According to PBEsol on HSE06 geometries, a defect pair of lithium at the gallium position and tin at the gallium position in gallium mononitride (GaN) (charge 0, spin 1/2, about C1 symmetry, nucleus: Sn with 4 N at 2.00 to 2.08 Å, part of the defect, 4.67 Å from the atom with the most spin) (remark: the isotropic part lacks core polarization) has an isotropic ¹¹⁹Sn hyperfine coupling a of 14.5 MHz and an axial ¹¹⁹Sn hyperfine coupling b (A∥ = a + 2b) of -0.90 MHz.
According to PBEsol on HSE06 geometries, tin at the aluminum position in aluminium nitride (AlN) (charge 0, spin 1/2, about Cs symmetry, nucleus: Sn with 4 N at 2.10 to 2.16 Å, part of the defect and with the most spin) (remark: this charge is never the stable one; the isotropic part lacks core polarization) has an isotropic ¹¹⁹Sn hyperfine coupling a of -9980 MHz and an axial ¹¹⁹Sn hyperfine coupling b (A∥ = a + 2b) of -64.4 MHz.